rhombohedral Mg4RhAg2 (R-3m, No. 166) by r2SCAN -> interband contribution to ε2 at 0.5 eV 73, interband contribution to ε2 at 0.75 eV 36, interband contribution to ε2 at 1 eV 26, interband contribution to ε2 at 1.25 eV 22, interband contribution to ε2 at 1.5 eV 16, interband contribution to ε2 at 2 eV 16
tetragonal ErNi2P2 (I4/mmm, No. 139) by r2SCAN -> interband contribution to ε2 at 0.5 eV 13, interband contribution to ε2 at 0.75 eV 28, interband contribution to ε2 at 1 eV 29, interband contribution to ε2 at 1.25 eV 31, interband contribution to ε2 at 1.5 eV 19, interband contribution to ε2 at 2 eV 12
monoclinic Sn6AsTe3Se2 (C2/m, No. 12) by r²SCAN+rVV10 -> interband contribution to ε2 at 0.5 eV 15, interband contribution to ε2 at 0.75 eV 5.3, interband contribution to ε2 at 1 eV 10, interband contribution to ε2 at 1.25 eV 30, interband contribution to ε2 at 1.5 eV 56, interband contribution to ε2 at 2 eV 48
monoclinic Ca3Au3Si (C2/m, No. 12) by r2SCAN -> interband contribution to ε2 at 3 eV 7.5, interband contribution to ε2 at 5 eV 5.2
RuIr2 (P-3m1) by r2SCAN -> interband contribution to ε2 at 3 eV 21, interband contribution to ε2 at 5 eV 5.8
orthorhombic Cs2Au3Sb4 (Fmmm, No. 69) by r²SCAN+rVV10 -> interband contribution to ε2 at 3 eV 13, interband contribution to ε2 at 5 eV 4.9
hexagonal Rh5PdSn3 (P63/mcm, No. 193) by r2SCAN -> interband contribution to ε2 at 0.5 eV 66, interband contribution to ε2 at 0.75 eV 37, interband contribution to ε2 at 1 eV 38, interband contribution to ε2 at 1.25 eV 31, interband contribution to ε2 at 1.5 eV 27, interband contribution to ε2 at 2 eV 19
orthorhombic Y2Au4Al3 (Cmce, No. 64) by r2SCAN -> interband contribution to ε2 at 0.5 eV 100, interband contribution to ε2 at 0.75 eV 75, interband contribution to ε2 at 1 eV 56, interband contribution to ε2 at 1.25 eV 42, interband contribution to ε2 at 1.5 eV 28, interband contribution to ε2 at 2 eV 15
cubic BaMg3Pt (Pm-3m, No. 221) by r2SCAN -> interband contribution to ε2 at 0.5 eV 20, interband contribution to ε2 at 0.75 eV 16, interband contribution to ε2 at 1 eV 7.4, interband contribution to ε2 at 1.25 eV 5.8, interband contribution to ε2 at 1.5 eV 8.2, interband contribution to ε2 at 2 eV 15
YPtAu2 (I-4m2) by r2SCAN -> interband contribution to ε2 at 3 eV 15, interband contribution to ε2 at 5 eV 7.7
cubic BiPdF6 (Fm-3m, No. 225) by r2SCAN -> interband contribution to ε2 at 3 eV 3.9, interband contribution to ε2 at 5 eV 0.88
hexagonal MoCoP (P-62m, No. 189) by r2SCAN -> interband contribution to ε2 at 0.5 eV 53, interband contribution to ε2 at 0.75 eV 34, interband contribution to ε2 at 1 eV 47, interband contribution to ε2 at 1.25 eV 41, interband contribution to ε2 at 1.5 eV 34, interband contribution to ε2 at 2 eV 24
Pd9Cu3B5 (P-62m) by r2SCAN -> interband contribution to ε2 at 3 eV 13, interband contribution to ε2 at 5 eV 7.0
hexagonal Sr2Mg6Sn3 (P-62m, No. 189) by r2SCAN -> interband contribution to ε2 at 0.5 eV 23, interband contribution to ε2 at 0.75 eV 22, interband contribution to ε2 at 1 eV 9.4, interband contribution to ε2 at 1.25 eV 14, interband contribution to ε2 at 1.5 eV 23, interband contribution to ε2 at 2 eV 23
full-Heusler Ru2NbGa by r2SCAN -> interband contribution to ε2 at 3 eV 49, interband contribution to ε2 at 5 eV 15
tetragonal ScCrRu2C (P4/mmm, No. 123) by r2SCAN -> interband contribution to ε2 at 3 eV 22, interband contribution to ε2 at 5 eV 9.4
monoclinic HfTaTe4 (P2/m, No. 10) by r²SCAN+rVV10 -> interband contribution to ε2 at 0.5 eV 15, interband contribution to ε2 at 0.75 eV 14, interband contribution to ε2 at 1 eV 18, interband contribution to ε2 at 1.25 eV 12, interband contribution to ε2 at 1.5 eV 7.0, interband contribution to ε2 at 2 eV 4.3
Y3Rh2B2N3 (I4/mmm) by r2SCAN -> interband contribution to ε2 at 0.5 eV 8.4, interband contribution to ε2 at 0.75 eV 5.8, interband contribution to ε2 at 1 eV 28, interband contribution to ε2 at 1.25 eV 21, interband contribution to ε2 at 1.5 eV 9.2, interband contribution to ε2 at 2 eV 6.3
tetragonal Nb5Si2As (I4/mcm, No. 140) by r2SCAN -> interband contribution to ε2 at 0.5 eV 83, interband contribution to ε2 at 0.75 eV 55, interband contribution to ε2 at 1 eV 37, interband contribution to ε2 at 1.25 eV 27, interband contribution to ε2 at 1.5 eV 21, interband contribution to ε2 at 2 eV 18
CaPt2Ge (Cmcm) by r2SCAN -> interband contribution to ε2 at 3 eV 9.9, interband contribution to ε2 at 5 eV 6.6
hexagonal Y3CoAl3Si2 (P-62m, No. 189) by r2SCAN -> interband contribution to ε2 at 0.5 eV 12, interband contribution to ε2 at 0.75 eV 7.2, interband contribution to ε2 at 1 eV 17, interband contribution to ε2 at 1.25 eV 21, interband contribution to ε2 at 1.5 eV 20, interband contribution to ε2 at 2 eV 23
Ga4Bi3As (R3m) by r²SCAN+rVV10 -> interband contribution to ε2 at 0.5 eV 7.9, interband contribution to ε2 at 0.75 eV 5.5, interband contribution to ε2 at 1 eV 8.7, interband contribution to ε2 at 1.25 eV 17, interband contribution to ε2 at 1.5 eV 20, interband contribution to ε2 at 2 eV 14
tetragonal PdPt4Cu4 (I4/mmm, No. 139) by r2SCAN -> interband contribution to ε2 at 0.5 eV 115, interband contribution to ε2 at 0.75 eV 63, interband contribution to ε2 at 1 eV 51, interband contribution to ε2 at 1.25 eV 35, interband contribution to ε2 at 1.5 eV 28, interband contribution to ε2 at 2 eV 16
orthorhombic Zr4RhN2 (Cmcm, No. 63) by r2SCAN -> interband contribution to ε2 at 3 eV 12, interband contribution to ε2 at 5 eV 10